DFT results

stannite Cu2CdSiTe4 (space group I-42m), Ag substituting for Cu, 1 in 8
functional: PET-OMAD-S (machine-learned potential)
substitution energy: 0.12 eV

Ga3AlMg2O8 (space group R-3m)
functional: LDA
remark: doubtful: it includes the strain energy of another functional's geometry
formation energy: -2.69 eV/atom

Mo3W2Nb (space group Cmmm), neutral Mo on the W site (Mo_W), 36-atom supercell
functional: r2SCAN
mean outward shift of the defect site's first shell of neighbours: -0.003 Å
largest shift of a host atom: 0.008 Å

AlCoMn2 (space group F-43m), substitutional Au impurity at the Al site (Au_Al), sublattice concentration 1/8
functional: r2SCAN
net spin moment of the cell: 62 μB
largest spin moment on one atom: 3.611 μB

MoPO4 (space group Cmcm), substitutional vanadium impurity at the Mo site, sublattice concentration 1/8
functional: r2SCAN
remark: not the ground state
computed widest gap near the Fermi level: 0.809 eV
computed gap between filled and empty levels: 0.288 eV

SnPd2Se3 (space group P-3), neutral Se vacancy (V_Se), 36-atom supercell
functional: mBEEF
density of states within about 0.4 eV of the Fermi level: 0.420 states/eV per atom

ZnNb4Ti4 (space group I4/mmm)
functional: PBEsol
density of states within about 0.2 eV of the Fermi level: 1.203 states/eV per atom
shear modulus (Hill average): 49.80 GPa
Young's modulus (Hill average): 134.0 GPa
elastic constant C11: 208.3 GPa
elastic constant C12: 104.8 GPa
elastic constant C13: 118.8 GPa

(10-10)-oriented Al6Ga2Fe surface (space group P-62m), 18.2 Å slab
functional: r2SCAN
surface energy: 0.88 J/m2

Hf4FeIr3 (space group I4/mmm), neutral Fe-on-Hf antisite, 32-atom cell
functional: PBEsol
density of states within about 0.4 eV of the Fermi level: 0.730 states/eV per atom
spin polarisation near the Fermi level: -1.58 %
net spin moment of the cell: 8.702 μB
largest spin moment on one atom: 3.044 μB

Al10CuNiMo4 (space group Pmmm), neutral Al vacancy (V_Al) (next to 6 Al, 2 Cu and 4 Mo), 32-atom supercell, referenced to the pure elements
functional: optPBE-vdW
remark: doubtful: it includes the strain energy of another functional's geometry
formation energy: 2.70 eV

CrAu6In (space group P4/mmm), Co substituting for Cr, 1 in 4
functional: PBEsol
remark: not the ground state
density of states within about 0.4 eV of the Fermi level: 0.503 states/eV per atom
spin polarisation near the Fermi level: -14.79 %
net spin moment of the cell: 13.47 μB
largest spin moment on one atom: 3.707 μB

K2HF (space group R-3m)
functional: HISS
computed smallest direct gap: 6.166 eV
hole mass (harmonic mean over directions): 3.957 m_e

(10-10)-oriented PtIrTe6 surface (space group R-3), 9.4 Å slab
functional: HSE06
work function: 4.89 eV

Mg3Y3Zn2Al (space group P-62m)
functional: PBEsol
bulk modulus: 59 GPa

CsRbK2Na4Se4 (space group I4mm)
functional: PBEsol+D3(BJ)
remark: doubtful: it includes the strain energy of another functional's geometry
energy of mixing from RbKNa2Se2 and CsKNa2Se2 in the P4mm structure: 0.630 meV/atom

calcite-type TiBO3, substitutional Zr impurity at the Ti site (Zr_Ti), sublattice concentration 1/8
functional: LDA
density of states within about 0.4 eV of the Fermi level: 0.548 states/eV per atom
spin polarisation near the Fermi level: 90.09 %
net spin moment of the cell: 8.022 μB
largest spin moment on one atom: 1.071 μB

Ga2Zn2MgBa (space group P-3m1)
functional: r2SCAN
volume: 22.1 Å³/atom

CdTlCl3 (space group Imma)
functional: HSE06
computed widest gap near the Fermi level: 3.491 eV
computed gap between filled and empty levels: 3.491 eV

Ni7MnMg4 (space group Cmm2), pair in the close arrangement
functional: PBEsol
remark: doubtful
spin polarisation near the Fermi level: 0.61 %
net spin moment of the cell: 5.908 μB

PdNiGa (space group P4/nmm), Ag substituting for Pd, 1 in 8
functional: HSE06
density of states within about 0.4 eV of the Fermi level: 0.335 states/eV per atom

CuSeO4 (space group C2/c), neutral He in an interstitial position (He_i), 36-atom supercell, referenced to the pure elements
functional: LDA
remark: doubtful: it includes the strain energy of another functional's geometry
formation energy: 0.11 eV

Mo5VTi2 (space group I4/mmm), substitutional Ta impurity at the vanadium site (Ta_V), sublattice concentration 1/4
functional: vdW-DF3-opt2
remark: doubtful: it includes the strain energy of another functional's geometry
substitution energy: -0.17 eV

(0 1 0)-oriented NbW2TiO8 surface (space group Cmm2), 10.3 Å slab
functional: PET-OMAD-S (machine-learned potential)
surface energy: 1.35 J/m2

Ni4Ca2PAs3 (space group P-4m2)
functional: HSE06
density of states within about 0.4 eV of the Fermi level: 0.422 states/eV per atom

ferroelectric NbLiO3, substitutional In impurity at the Li site (In_Li), sublattice concentration 1/8
functional: r2SCAN+D3(BJ)
remark: doubtful: the moment doesn't fit the electron count, so bands are partly filled on this k-mesh
net spin moment of the cell: 0.741 μB
largest spin moment on one atom: 0.104 μB

TiPt3TeSe7 (space group Cm), two-dimensional structure, 2-layer stack
functional: optB88-vdW
cleavage energy: 0.41 J/m2

Ir2Fe (space group C2/m)
functional: PBEsol
remark: not the ground state
magnetic moment: 0.65 μB/atom

NaO (space group P6_3/mmc)
functional: HSE06
computed band gap: 3.88 eV

TlYP2Se6 (space group P2_1)
functional: LDA
computed widest gap near the Fermi level: 1.441 eV
computed gap between filled and empty levels: 1.441 eV

TiHfC2, thin film exposing the (100) face, t_film ≈ 10 Å, surface ∥ parent {110}_cubic, outermost Ti → Cr
functional: r2SCAN
magnetic moment: 0.16 μB/atom

SnSi11 (space group C222), neutral Si vacancy (V_Si) (site 4 of 5), 24-atom supercell
functional: r2SCAN
mean outward shift of the defect site's first shell of neighbours: -0.164 Å
largest shift of a host atom: 0.445 Å

Ga8N7P (space group Cm), neutral N vacancy (V_N) (site 1 of 5), 32-atom supercell, referenced to the pure elements
functional: r2SCAN
formation energy: 3.10 eV